First-principles data

reaction CoCp(CO)2* + H* → Co(CO)2* + CpH* on Co/Si-terminated CoSi2(110) by harmonic transition-state theory on rev-vdW-DF2 (remark: this method missed its lab check on barriers; the saddle is only one stage's, and another may be higher; DFT didn't follow the whole path) -> log10 of the forward rate coefficient in s⁻¹ per surface site at 200 °C, for unit coverages of the reactants 5.6, log10 of the forward rate coefficient in s⁻¹ per surface site at 300 °C, for unit coverages of the reactants 7.0, log10 of the forward rate coefficient in s⁻¹ per surface site at 400 °C, for unit coverages of the reactants 8.0, log₁₀(k_−1/s⁻¹), reverse step, per site with θ = 1 for each reacting adsorbate, T = 300 °C 1.0
gaseous Rh(EtCp)(C2H4)2, name: (ethylcyclopentadienyl)bis(ethylene)rhodium by r2SCAN-D4//ωB97X-D3(BJ) (remark: not checked against measurements; the ion is at best metastable) -> adiabatic EA -0.02 eV, first VDE of the corresponding monoanion 0.51 eV